FeB-type TiB
functional: G0W0 from r²SCAN
hot-electron lifetime at 2 eV (G0W0): 5.7 fs
electron IMFP at 2 eV (G0W0): 1.9 nm
electron IMFP at 5 eV (G0W0): 0.3 nm
hot-hole lifetime at 2 eV (G0W0): 5.1 fs
hot-hole inelastic mean free path λh at 2 eV from one-shot GW: 1.41 nm

NaGe2N3 (space group Cmc21), wavelength: 355, thickness: 2000, diameter: 50, bias: 3, gap: HSE06, bands: semilocal
functional: AMSET (on r²SCAN's bands)
electron mobility in the photodiode: 366.1 cm²/Vs
photodiode hole mobility μh: 15.4 cm²/Vs

Cu3In (space group P63/mmc), (11-20) surface
functional: r2SCAN
electron work function: 4.33 eV

Ag2 Si1 Te4 Zn1 (space group I-4)
functional: Boltzmann equation in r²SCAN
wave-like tunneling fraction of the lattice thermal conductivity at 300 K from the Boltzmann transport equation with r2SCAN: 6.85 %
lattice thermal conductivity anisotropy ratio κ_max/κ_min at 300 K (BTE, r2SCAN): 1.06
lowest principal lattice thermal conductivity at 300 K from the phonon Boltzmann equation with r2SCAN force constants: 1.21 W m⁻¹ K⁻¹
⟨Γ/ω⟩ (phonon BTE, r2SCAN, 300 K): 3.76 %
r2SCAN direction-averaged lattice thermal conductivity κL at 300 K: 1.26 W m⁻¹ K⁻¹